First-principles data

Crystal, Symmetry, System, expt., Theory, Result
monoclinic Sr₂CaI₆, C2/m, -, -, PET-MAD-S 1.6+D3(BJ) (machine-learned potential), shear modulus (Hill average) 6.62 GPa; Young's modulus (Hill average) 16.76 GPa; Poisson's ratio (Hill average) 0.265
alpha-NiMoO4, C2/m, "Pt substituting for Mo (site 1 of 2), 1 in 4", undoped NiMoO4 (C2/m): band gap = 2.0 eV, HSE06, calculated widest gap near the Fermi level 1.209 eV; calculated gap between filled and empty levels 0.721 eV; net spin moment of the cell 8 μB; largest spin moment on one atom 1.708 μB
orthorhombic CdS (cadmium(II) sulfide), Pmmn, -, CdS (P63mc): band gap = 2.45 eV (298 K), sX-LDA, calculated widest gap near the Fermi level 1.748 eV; calculated gap between filled and empty levels 1.748 eV
ilmenite-type SnTiO₃, R-3, "nanosheet, 2L", -, optPBE-vdW, cleavage energy 0.2 J/m2